First-principles data

With r2SCAN meta-GGA, we obtain for AuNiTe [F4̄3m] (keeping the NiCuTe lattice) a magnetic moment per atom of 0.00 μ_B/atom.

Calculations on In₂Ni [Fm3̄m] (keeping the AuIn₂ lattice) with r2SCAN meta-GGA yield a magnetic moment per atom of 0.00 μ_B/atom.